DFT results

[r2SCAN+U] LiAlCr4O8 in F-43m, cubic: magnetic moment = 0.00 μB per atom
[r2SCAN meta-GGA] Ba2Se7O16 in P1, triclinic: magnetic moment = 0.00 μB per atom
[r2SCAN meta-GGA] SiB2O5 in Pbam, orthorhombic: magnetic moment = 0.00 μB per atom
[r2SCAN meta-GGA] Cd2SiAs4 in I-4, tetragonal: magnetic moment = 0.00 μB per atom
[r2SCAN meta-GGA] Sr2PtInGaAs3 in P3m1: magnetic moment = 0.00 μB per atom
[r2SCAN meta-GGA] Be6Si5O12 in I-43m: magnetic moment = 0.00 μB per atom
[r2SCAN meta-GGA] NdLuSc2O6 in Pmn2_1, orthorhombic (remark: 4f moments left out): magnetic moment = 0.00 μB per atom
[GGA-PBEsol] Li2Cu5S5 in C2, monoclinic: magnetic moment = 0.00 μB per atom
[r2SCAN meta-GGA] Li5Ag2As in P4/mmm, tetragonal: magnetic moment = 0.07 μB per atom
[r2SCAN meta-GGA] Ni2Ir3TaO12 in Cmmm, orthorhombic: magnetic moment = 0.00 μB per atom
[r2SCAN+rVV10] HgIn2Te4 in P-42c, tetragonal: magnetic moment = 0.00 μB per atom
[r2SCAN meta-GGA] AgCuIn2S4 in I-4, tetragonal: magnetic moment = 0.00 μB per atom
[r2SCAN meta-GGA] Lu3MgAs3Te in I-43m, cubic: magnetic moment = 0.00 μB per atom
[r2SCAN meta-GGA] K2NiP2 in Cmcm, orthorhombic: magnetic moment = 0.00 μB per atom
[HSE06 hybrid DFT] RbCuGeS3 in P4cc, tetragonal: magnetic moment = 0.00 μB per atom
[GGA-PBEsol] KNb3O6F3 in C2, monoclinic: magnetic moment = 0.00 μB per atom
[r2SCAN+rVV10] HgBeTe2 in I-42d, tetragonal: magnetic moment = 0.00 μB per atom
[r2SCAN meta-GGA] kotulskite (palladium monotelluride): magnetic moment = 0.00 μB per atom
[r2SCAN meta-GGA] tungsten triboride (WB3) in P-3m1, trigonal: magnetic moment = 0.00 μB per atom
[r2SCAN meta-GGA] K2HgZn2SiTe6 in C2/c, monoclinic: magnetic moment = 0.00 μB per atom
[HSEsol] Cs2P4O11 in Fmm2, orthorhombic: magnetic moment = 0.00 μB per atom
[r2SCAN+rVV10] Y2SnTe4 in R-3m: magnetic moment = 0.00 μB per atom
[GGA-PBEsol] TiMo2Ge in Fm-3m, cubic: magnetic moment = 0.00 μB per atom
[r2SCAN meta-GGA] Ba3Nb6Si4O26 in P31m: magnetic moment = 0.00 μB per atom